Hf$_6$CO$_2$ (P$\bar{3}$1m) by DFT-PBEsol => bulk modulus 182 GPa
HfZrSi (P4/nmm) by N12 => volume 19 Å³ per atom
AgAlS$_2$ (R$\bar{3}$m) by DFT (r2SCAN) => theoretical band gap 2.1 eV [experimental value: AgAlS2 (chalcopyrite, I-42d): band gap = 3.13 eV]
CN (Pnnm), +1% biaxial strain in the (010) plane, other dimensions held by GLLB-SC => theoretical smallest direct gap 5.850 eV
SrPb5Te6 (C2/m), at 4.5 GPa by DFT-PBEsol (remark: doubtful) => static dielectric constant 60
NaScCuAgCl$_6$ (R3) by DFT-PBEsol => elastic constant C44 9.67 GPa, highest zone-centre vibration of the computed cell 304.7 cm⁻¹, Poisson's ratio (Hill average) 0.352, longitudinal speed of sound in a polycrystal 3.688 km/s, transverse speed of sound in a polycrystal 1.763 km/s, elastic Debye temperature 208.8 K
GaAl$_4$As$_5$ (I$\bar{4}$) by DFT-PBEsol => volume 23 Å³ per atom
CdGaAsSe (R3m) by HISS+SOC => theoretical smallest direct gap 1.322 eV, hole mass (harmonic mean over directions) 0.162 m_e
La$_3$YO$_6$ (Cm) by DFT-PBEsol => highest zone-centre vibration of the computed cell 540.7 cm⁻¹, energy of mixing from La2O3 and Y2O3 in the P-3m1 structure 17.16 meV/atom
Au$_7$Co (Fm$\bar{3}$m) by DFT (r2SCAN) (remark: not the ground state; without LO-TO splitting) => highest zone-center phonon frequency 157 cm⁻¹
IrAl$_7$ (Cmmm) by PET-MAD-S 1.6 (machine-learned potential) => bulk modulus 116 GPa
Pt$_4$Pb (I4/m) by LAK => volume 18 Å³ per atom
IrPtNi$_2$Si$_2$ (P4mm) by SevenNet-l3i5 (machine-learned potential) => lowest optical phonon at the zone centre (negative if imaginary) 53.38 cm⁻¹
YZn$_3$N$_3$ (P6$_3$/mmc) by SevenNet-0 (machine-learned potential) => shear modulus (Hill average) 61.27 GPa, Young's modulus (Hill average) 159.9 GPa, elastic constant C11 234.2 GPa, elastic constant C12 108.8 GPa, elastic constant C13 89.30 GPa, elastic constant C33 195.4 GPa
CuVO$_3$ (Cmcm) by hybrid DFT (HSE06) (remark: without LO-TO splitting) => highest zone-center phonon frequency 1042 cm⁻¹
ScTiAg (P4/nmm) by hybrid DFT (HSE06) => theoretical band gap 0.0 eV